Computed values

cubic Li₂CuGe (F-43m, #216); r²SCAN+rVV10; volume: 12.8 A^3/atom
triclinic Cd₂B₂O₅ (P-1, #2); r2SCAN meta-GGA; bulk modulus: 110 GPa
tetragonal Cd₅TeSe₄(120) surface (I-4, #82); r²SCAN+rVV10; surface energy: 0.45 J/m^2
LuBi3O6 (R-3), gap: HSE06; the Bethe-Salpeter equation (on r²SCAN's bands); BSE binding energy of the lowest singlet exciton: 0.382 eV; energy offset ΔE of the lowest optically bright exciton from the lowest singlet state: 0.000 meV; energy of the first non-dark singlet exciton relative to the lowest singlet: 0.000 meV; total oscillator strength of the first bright excitonic transition: 1.44 per nm³; lowest bright exciton oscillator strength for optimally polarised light: 2.2 per nm³; singlet–triplet energy gap ΔEST: 118.6 meV